Calculated properties

We ran DFT (LDA) on In₂GaAs₂Sb(100) surface in Imm2 (8.6 Å thick) and found that its IP is 5.06 eV.
When Pb₂MgSeTe₂(110) surface in I4mm (9.4 Å thick) is calculated with DFT (PBEsol), the IP is 4.61 eV.
When LiScS₂(112̄0) surface in R3̄m (3.7 Å thick) is calculated with DFT (PBEsol), the IP is 6.28 eV.
When InAl₂P₂As(112̄0) surface in P3m1 (10.0 Å thick) is calculated with DFT (LDA), the IP is 5.51 eV.
We ran PW91 on the (110) surface of NbN in I41md (5.1 Å film) and found that its IP is 3.04 eV.
We ran DFT (PBE) on an isolated sheet of GaSe and found that its IP is 5.59 eV.
When ordered Zr₀.₅Ti₀.₅O₂(010) surface in P2₁/m (3.8 Å thick) is calculated with PBE+U, the IP is 7.39 eV.
We ran hybrid DFT (HSE06) on SrNiO₂(001) surface in Cmcm (7.4 Å thick) (remark: doubtful: this k-mesh is coarse for a metal) and found that its IP is 4.45 eV.